| Compound | Symmetry | Case | Theory | Remark | Result | measured |
|---|---|---|---|---|---|---|
| alpha-quartz silica | - | (0001) facet, slab thickness = 7.3 Å | HSE06@PBE | - | E_vac − E_CBM 4.34 eV | SiO2 (amorphous): electron affinity = 0.9 eV (300 K, approximate) |
| tungsten trioxide (WO₃) | P4/nmm | - | DFT (PBE) | doubtful | lattice parameter c 4.015 Å | a = 5.25, c = 3.915 Å (tetragonal, above 700 °C) |